Calculated properties

r²SCAN+rVV10 gives the reaction Ta-N + NH3 → Ta-NH2 + H-N of one molecule with one Ta-N bond in Ta$_{3}$N$_{5}$ glass (at one 2.2 Å bond picked for a low transition state and for a low product, with the attacked Ta bonded to 6 N, and the leaving N to 3 Ta at angles of 94° and 172° to the bond, with the molecule beside it, before it reacts) (remark: a learned potential made the glass; other bonds change too) a r(Ta_attacked–N_leaving) of 2.40 Å, a Ta···N separation of the attacked centre and the guest molecule's N of 2.47 Å, a d(N_molecule–H_transferred) of 1.07 Å and an internuclear distance r from the migrating H to the leaving-group N of 1.64 Å.